First-principles data

We ran SCAN+rVV10 on Al5 As7 P1 Sb3 (space group Pm, no. 6) (remark: doubtful: it includes the strain energy of another functional's geometry) and found that its ΔH_f is -0.16 eV/atom.